{"compound": "Y6FeGe2", "space_group": "P-62m", "method": "r2SCAN", "n(Y 4d) per atom summed over filled states": 2.0, "yttrium 4d band centre (filled states only, Fermi level at zero) [eV]": -1.50, "n(Fe 3d) per atom summed over filled states": 6.6, "iron 3d band centre (filled states only, Fermi level at zero) [eV]": -2.67, "n(Ge 4s) per atom summed over filled states": 1.4, "germanium 4s band centre (filled states only, Fermi level at zero) [eV]": -8.25}
{"compound": "monoclinic TaMnTe4", "space_group": "C2/m", "method": "r2SCAN+rVV10", "zz component of the Mn electric-field-gradient tensor in its principal axis system [×10²¹ V/m²]": 2.07, "EFG asymmetry parameter η at the Mn site": 0.70, "size of the Mn NMR quadrupolar coupling C_Q [MHz]": 16.5, "frequency of the uppermost Mn NQR line [MHz]": 4.60, "zz component of the Ta electric-field-gradient tensor in its principal axis system [×10²¹ V/m²]": 13.5, "EFG asymmetry parameter η at the Ta site": 0.73}
{"compound": "trigonal tungsten hexaiodide (WI6)", "space_group": "P-31m", "method": "HSE06", "calculated smallest direct band-gap energy E_g,dir [eV]": 0.10, "calculated band gap with SOC [eV]": 0.00}
{"compound": "TiPt9Ga2", "space_group": "P4/mmm", "method": "r2SCAN", "N(E_F) [per eV per atom]": 0.58}
{"compound": "Li5MnH8", "space_group": "Cmmm", "method": "r2SCAN", "b-axis hole effective mass [m_e]": 15, "hole effective mass along a [m_e]": 29, "m_h* along c [m_e]": 42}
{"compound": "monoclinic PtLi4GeO6", "space_group": "C2", "method": "r2SCAN", "E_hull [meV per atom]": 0.0, "crystal binding energy relative to isolated atoms [eV atom⁻¹]": 4.57, "density [g/cm^3]": 6.14, "spin-orbit-corrected formation energy per atom [eV atom⁻¹]": -1.833}
{"compound": "La5PtGe2", "space_group": "Pbam", "method": "r2SCAN", "400–700 nm absorption cross section per volume of a sphere in water in the small-particle limit [μm²/μm³]": 19, "700–1350 nm absorption cross section per volume of a sphere in water in the small-particle limit [μm²/μm³]": 5.2}
{"compound": "tetragonal Au2AgCu", "space_group": "P4/mmm", "method": "r2SCAN", "reflectivity (450 nm) [%]": 41, "reflectivity (550 nm) [%]": 68, "reflectivity (633 nm) [%]": 82, "reflectivity (650 nm) [%]": 85}
{"compound": "Co2RhTe6", "space_group": "C2/m", "method": "r2SCAN", "ε_2 at 3 eV excluding the intraband (Drude) term": 19, "ε_2 at 5 eV excluding the intraband (Drude) term": 5.5}
{"compound": "rhombohedral Co9Ta2Zr", "space_group": "R-3m", "method": "r2SCAN", "N(E_F) [per eV per atom]": 1.16}
{"compound": "tetragonal Zn4Pd2Ca", "space_group": "P4_2/mnm", "method": "r2SCAN", "mean atoms-in-molecules (AIM) charge on Ca [e]": 1.42, "mean atoms-in-molecules (AIM) charge on Pd [e]": -0.95, "mean atoms-in-molecules (AIM) charge on Zn [e]": 0.12}
{"compound": "orthorhombic CuRhSr", "space_group": "Imma", "method": "r2SCAN", "reflectivity (450 nm) [%]": 52, "reflectivity (550 nm) [%]": 58, "reflectivity (633 nm) [%]": 58, "reflectivity (650 nm) [%]": 58}